At the r2SCAN meta-GGA level, KLiTmF5 in P21/c, #14 (calculated at 300 K) shows a lattice thermal conductivity of 2.2 W/(m·K), a kL (no isotope scattering) of 2.2 W/(m·K), a lattice contribution to the thermal conductivity with 100 nm grains of 1.8 W/(m·K), a phonon thermal diffusivity of 0.81 mm²/s, a volumetric heat capacity at constant volume of 2.72 MJ/(m³ K) and a mode-heat-capacity-weighted average anharmonic linewidth as a percentage of frequency of 3.9.
According to r2SCAN+rVV10, AuAl5Te8 in P-42m, #111 (calculated at 600 K) has a lattice thermal conductivity (κl) along [100] of 0.78 W/(m·K), a phonon thermal conductivity along b of 0.78 W/(m·K) and a c-axis lattice thermal conductivity of 0.29 W/(m·K).